First-principles data

- AlN, Be–Si complex (Be_Al–Si_Al), charge +1, spin 1/2, about Cs symmetry, nucleus: Al with 4 N at 1.87 to 1.90 Å, 1.89 Å from the atom with the most spin, mean of 2 alike: r2SCAN on HSE06 geometries quadrupole coupling constant CQ(²⁷Al) 4.69 MHz, local spin population from Voronoi analysis -0.004 electrons
- alpha-Al₂O₃ (space group R3̄c), Sc on the Al site (Sc_Al), charge +1, spin 1/2, about C1 symmetry, nucleus: Al with 5 O at 1.78 to 1.97 Å, 2.4 Å from the atom with the most spin: DD-PBE0 on HSE06 geometries quadrupole coupling constant CQ(²⁷Al) 6.37 MHz, local spin population from Voronoi analysis 0.001 electrons
- 4H-SiC, Al–O complex (Al_Si–O_C), 4H polytype, charge 0, spin 1/2, on the hexagonal site of C and the quasi-cubic site of Si, about C1 symmetry, nucleus: Al with 1 O at 1.94 Å and 3 C at 1.95 to 1.97 Å, part of the defect, 3.31 Å from the atom with the most spin: DFT-HSE06 quadrupole coupling constant CQ(²⁷Al) 17.0 MHz, η 0.17, local spin population from Voronoi analysis 0.022 electrons, PAW-sphere p spin population of the atom 0.003 electrons, d-orbital spin population in the atom's PAW sphere 0.001 electrons